{"formula": "RhIr₃ (100) surface", "sg": "I4/mmm", "case": "t_film = 9.5 Å", "xc": "r2SCAN+rVV10", "work function [eV]": 5.59}
{"formula": "Sn₂HfSc₃C₂ (112̄0) surface", "sg": "P3m1", "case": "t_film = 5.0 Å", "xc": "GGA-PBEsol", "work function [eV]": 3.32}